Computed values

PBEsol+DMFT gives tetragonal Ni$_2$CuAl in I4/mmm, tetragonal (-0.5% biaxial strain in the (001) plane) a highest long-lived on-site d-electron moment in the paramagnetic (PM) phase of 0.032 μ_B, a largest instantaneous d-electron local moment of 0.957 μ_B and a mass enhancement factor of 1.222.
PBEsol+DMFT gives orthorhombic V$_2$Mn$_3$Al in Cmmm, orthorhombic a highest long-lived on-site d-electron moment in the paramagnetic (PM) phase of 1.082 μ_B, a largest instantaneous d-electron local moment of 2.269 μ_B and a mass enhancement factor of 2.143.
PBEsol+DMFT gives tetragonal MgCaRh$_2$Ge$_2$ in P4mm, tetragonal a highest long-lived on-site d-electron moment in the paramagnetic (PM) phase of 0.033 μ_B, a largest instantaneous d-electron local moment of 1.145 μ_B and a mass enhancement factor of 1.040.
PBEsol+DMFT gives HfFe5 in Cmmm a highest long-lived on-site d-electron moment in the paramagnetic (PM) phase of 2.040 μ_B and a largest instantaneous d-electron local moment of 2.479 μ_B.
PBEsol+DMFT gives trigonal RbMoSeO$_6$ in P312, trigonal a highest long-lived on-site d-electron moment in the paramagnetic (PM) phase of 0.219 μ_B, a largest instantaneous d-electron local moment of 1.583 μ_B and a mass enhancement factor of 1.238.
PBEsol+DMFT predicts that tetragonal Mn$_2$NiGe in P4/mmm, tetragonal has a highest long-lived on-site d-electron moment in the paramagnetic (PM) phase of 3.140 μ_B and a largest instantaneous d-electron local moment of 3.390 μ_B.
PBEsol+DMFT predicts that hexagonal Ti$_3$Pd$_3$GeSi$_2$ in P$\bar{6}$2m, hexagonal has a highest long-lived on-site d-electron moment in the paramagnetic (PM) phase of 0.141 μ_B, a largest instantaneous d-electron local moment of 1.635 μ_B and a mass enhancement factor of 1.188.
PBEsol+DMFT gives YCrSi in P4/nmm (remark: not the ground state) a highest long-lived on-site d-electron moment in the paramagnetic (PM) phase of 1.089 μ_B, a largest instantaneous d-electron local moment of 2.307 μ_B and a mass enhancement factor of 1.736.